Calculations on a (100) slab of guanajuatite (bismuth selenide) (5.8 Å film) with PBE yield an ionization energy of 5.51 eV.

With PBE0@PBE, we obtain for a (100) slab of CaSrO₄ (#97) (12.1 Å film) an ionization energy of 5.44 eV.